crystal & symmetry & method & result \\
\hline
SmNiAs & P-6m2 & r2SCAN meta-GGA & C$_{11}$ 211 GPa; C$_{12}$ 107 GPa; C$_{13}$ 67.2 GPa; C$_{33}$ 149 GPa; C$_{44}$ 59.3 GPa \\
Ti$_3$MoPd & Cmcm, No. 63 & r2SCAN meta-GGA & C$_{44}$ 62.6 GPa; C$_{55}$ 99.4 GPa; C$_{66}$ 66.2 GPa \\
MnIn2SbO8 & Cmmm & r2SCAN+U & C$_{11}$ 413 GPa; C$_{12}$ 42.8 GPa; C$_{13}$ 152 GPa; C$_{22}$ 296 GPa; C$_{23}$ 97.6 GPa; C$_{33}$ 374 GPa \\
K$_2$Ag(CO$_3$)$_2$ & C2/m, No. 12 & r2SCAN meta-GGA & C$_{46}$ -0.4 GPa \\
Rb$_4$CuSi$_2$O$_7$ & P$\bar{1}$, No. 2 & r2SCAN meta-GGA & C$_{24}$ 14.6 GPa; C$_{25}$ 5.2 GPa; C$_{26}$ 8.0 GPa; C$_{34}$ 12.2 GPa; C$_{35}$ 0.8 GPa; C$_{36}$ 2.2 GPa \\
NiCuZn4 & C2/m & r2SCAN meta-GGA & C$_{44}$ 97.6 GPa; C$_{55}$ 64.8 GPa; C$_{66}$ 96.8 GPa; C$_{15}$ -33.6 GPa; C$_{25}$ -6.1 GPa; C$_{35}$ 35.4 GPa \\
AgCu$_2$PSe$_4$ & I$\bar{4}$2m, No. 121 & r2SCAN meta-GGA & C$_{11}$ 84.4 GPa; C$_{12}$ 57.8 GPa; C$_{13}$ 54.9 GPa; C$_{33}$ 75.5 GPa; C$_{44}$ 23.2 GPa; C$_{66}$ 33.8 GPa \\
Y$_2$AgZn$_7$ & P$\bar{4}$m2, No. 115 & r2SCAN meta-GGA & C$_{11}$ 102 GPa; C$_{12}$ 75.6 GPa; C$_{13}$ 74.1 GPa; C$_{33}$ 118 GPa; C$_{44}$ 40.8 GPa; C$_{66}$ 39.1 GPa \\